r²SCAN run on monoclinic Y3Rh2Si4 [C2/m, monoclinic] finished: states at the Fermi level = 0.46 per eV per atom
r²SCAN run on tetragonal LaNiAlN [P4/nmm, tetragonal] finished: states at the Fermi level = 0.37 per eV per atom
r²SCAN run on orthorhombic LaRh3Si2 [Imma, orthorhombic] finished: states at the Fermi level = 0.16 per eV per atom
r²SCAN run on tetragonal La2Y2Si2O [I4/mmm, tetragonal] finished: states at the Fermi level = 0.43 per eV per atom
r²SCAN run on orthorhombic LaPdAl [Pbcm, orthorhombic] finished: states at the Fermi level = 0.74 per eV per atom
r²SCAN run on orthorhombic Ba2Fe2N3 [Cmce, orthorhombic] finished: states at the Fermi level = 0.32 per eV per atom
r²SCAN run on Sc3GaB4 [Pmmm] finished: states at the Fermi level = 0.28 per eV per atom
r²SCAN run on monoclinic Dy2Pt9Ge3 [C2/c, monoclinic] finished: states at the Fermi level = 0.33 per eV per atom
r²SCAN+rVV10 run on tetragonal Bi2Cu2ScO4Se2 [I4/mmm, tetragonal] finished: states at the Fermi level = 0.19 per eV per atom
r²SCAN run on tetragonal Ba2PdAu3Al4 [P-4m2, tetragonal] finished: states at the Fermi level = 0.55 per eV per atom
r²SCAN run on Nb3CTe3 [P21/m] finished: states at the Fermi level = 0.37 per eV per atom
r²SCAN run on hexagonal Y2RuAl3 [P6_3/mmc, hexagonal] finished: states at the Fermi level = 0.46 per eV per atom
r²SCAN run on monoclinic Hf4GeSe5 [C2/m, monoclinic] finished: states at the Fermi level = 0.30 per eV per atom
r²SCAN run on monoclinic V2Pd5Pt4 [P2/m, monoclinic] finished: states at the Fermi level = 0.86 per eV per atom
r²SCAN run on rhombohedral Ti2FeRhSb2 [R3m, rhombohedral] finished: states at the Fermi level = 0.34 per eV per atom
r²SCAN run on rhombohedral PdAuS2 [R-3m, rhombohedral] finished: states at the Fermi level = 0.56 per eV per atom
r²SCAN+U run on Ca2CrReO6 [P21/c] finished: states at the Fermi level = 0.13 per eV per atom
r²SCAN+rVV10 run on CsCuAm2S4 [Cmcm] finished: states at the Fermi level = 0.61 per eV per atom
r²SCAN run on La2AgAu [Pmn21] finished: states at the Fermi level = 0.62 per eV per atom
r²SCAN run on tetragonal LaHfNbIr2 [I-4m2, tetragonal] finished: states at the Fermi level = 0.53 per eV per atom
r²SCAN+rVV10 run on In8GaBi6 [R-3] finished: states at the Fermi level = 0.33 per eV per atom
r²SCAN+U run on orthorhombic YW4O12 [Fmmm, orthorhombic] finished: states at the Fermi level = 0.11 per eV per atom
r²SCAN run on tetragonal La2MgRh4Ge3 [P-4m2, tetragonal] finished: states at the Fermi level = 0.68 per eV per atom
r²SCAN run on orthorhombic Ba2RhAg [Amm2, orthorhombic] finished: states at the Fermi level = 0.18 per eV per atom
r²SCAN run on orthorhombic Hf6CuZn5 [Immm, orthorhombic] finished: states at the Fermi level = 0.54 per eV per atom
r²SCAN run on tetragonal Sr2SnGe2 [P4/mbm, tetragonal] finished: states at the Fermi level = 0.43 per eV per atom
r²SCAN run on orthorhombic ZrFeAs [Pnma, orthorhombic] finished: states at the Fermi level = 0.34 per eV per atom
r²SCAN run on orthorhombic TaNiPd2 [Pmmn, orthorhombic] finished: states at the Fermi level = 0.52 per eV per atom
r²SCAN run on orthorhombic Mg14HfCu [Amm2, orthorhombic] finished: states at the Fermi level = 0.39 per eV per atom
r²SCAN run on rhombohedral SrRhCuIn [R3m, rhombohedral] finished: states at the Fermi level = 0.54 per eV per atom
r²SCAN run on orthorhombic TiV5Cr6 [Immm, orthorhombic] finished: states at the Fermi level = 0.99 per eV per atom
r²SCAN run on Y4Ni3C5 [C2/m] finished: states at the Fermi level = 0.44 per eV per atom